DFT results

Sc₂IrCo (P4/mmm)
functional: r2SCAN
near-Fermi-level density of states (DOS, window half-width ≈ 0.4 eV): 0.386 states/eV per atom
spin polarization P close to the Fermi level: 1.72 %
maximum site-projected spin moment: 1.230 μB

LaScAgGa (F4̄3m), neutral Sc-on-La antisite (Sc_{La}), 32 atoms per supercell
functional: PBEsol
near-Fermi-level density of states (DOS, window half-width ≈ 0.4 eV): 0.915 states/eV per atom

Ta₂Nb₄CN₅ (Pmm2), Sb replacing Ta (Sb_{Ta}) (next to 6 N), site fraction 1/8
functional: PBEsol
near-Fermi-level density of states (DOS, window half-width ≈ 0.4 eV): 0.293 states/eV per atom

Sr2MgPt4Ga3 (P-4m2), neutral Pt-on-Ga antisite (8-fold site), 40-atom cell
functional: vdW-DF-cx
near-Fermi-level density of states (DOS, window half-width ≈ 0.4 eV): 0.452 states/eV per atom

Sr8Pd5Au (I-4)
functional: r2SCAN
near-Fermi-level density of states (DOS, window half-width ≈ 0.4 eV): 0.465 states/eV per atom

In₃Sn₄ (I4/mmm), Si replacing In (Si_{In}) (next to 8 In and 4 Sn), site fraction 1/15
functional: AM05
near-Fermi-level density of states (DOS, window half-width ≈ 0.4 eV): 0.475 states/eV per atom

Sc₃Zr₃MnSb₂ (P6̄2m), neutral Mn-on-Zr antisite (Mn_{Zr}), 27 atoms per supercell
functional: PBEsol
remark: doubtful: it relaxed to a cell whose proportions differ from the given one's by over 8%
near-Fermi-level density of states (DOS, window half-width ≈ 0.4 eV): 1.065 states/eV per atom
spin polarization P close to the Fermi level: -2.57 %
net spin magnetic moment per cell: 3.322 μB
maximum site-projected spin moment: 3.057 μB

ordered Ag₃Ga₀.₅Al₀.₅ (P4/mmm), neutral O in an interstitial position (Oᵢ), 32 atoms per supercell
functional: r2SCAN
near-Fermi-level density of states (DOS, window half-width ≈ 0.4 eV): 0.265 states/eV per atom